Ca2Pd4Ge3 (Cmcm, No. 63); r²SCAN; net magnetic moment: 0.00 μB/atom
LiLaSb (P-6m2, No. 187); r²SCAN+rVV10; net magnetic moment: 0.30 μB/atom
W5SiB18 (P3m1, No. 156); r²SCAN; net magnetic moment: 0.00 μB/atom
Sc5Rh4Ag (P4/mmm, No. 123); r²SCAN; net magnetic moment: 0.00 μB/atom
Sc2SbTe (R-3m); r²SCAN; net magnetic moment: 0.00 μB/atom
Zn3AuGaS5 (P1, No. 1); r²SCAN; net magnetic moment: 0.00 μB/atom
Cs2Zn3S4 (Ibam, No. 72); r²SCAN; net magnetic moment: 0.00 μB/atom
Tl5Te3 (I4/mcm, No. 140); r²SCAN+rVV10; net magnetic moment: 0.00 μB/atom
ZrFe3 (P3m1); r²SCAN; net magnetic moment: 1.59 μB/atom
NaAg4F5 (I4/m, No. 87); r²SCAN; net magnetic moment: 0.00 μB/atom
Ti4Zn3Al (Pmmm, No. 47); r²SCAN+rVV10; net magnetic moment: 0.00 μB/atom
Zn8Al15RhO32 (R-3m); r²SCANh; net magnetic moment: 0.00 μB/atom
InSiS3 (P1, No. 1); r²SCAN+rVV10; net magnetic moment: 0.00 μB/atom
Hf2TiO6 (Pbcn, No. 60); r²SCAN+rVV10; net magnetic moment: 0.00 μB/atom
Ho3ScO6 (R-3, No. 148); HSE06 (remark: 4f moments left out); net magnetic moment: 0.00 μB/atom
tetragonal Tl-2201; r²SCAN; net magnetic moment: 0.00 μB/atom
CuMnVO4 (Cmcm, No. 63); r²SCAN; net magnetic moment: 0.00 μB/atom
CaZn2Te3 (Cc); r²SCAN+rVV10; net magnetic moment: 0.00 μB/atom
Ca16MnSn15O48 (P-1); r²SCANh (remark: the magnetic order is undecided); net magnetic moment: 0.04 μB/atom
HgNiO2 (R-3m, No. 166); r²SCAN; net magnetic moment: 0.00 μB/atom
ZnHfO3 (R-3c, No. 167); HSE06; net magnetic moment: 0.00 μB/atom
SrNiGa3 (I4mm, No. 107); r²SCAN; net magnetic moment: 0.00 μB/atom
ErBiTe3 (R3m, No. 160); r²SCAN+rVV10 (remark: 4f moments left out); net magnetic moment: 0.00 μB/atom
La3Mg2 (I4/mmm); optB86b-vdW; net magnetic moment: 0.00 μB/atom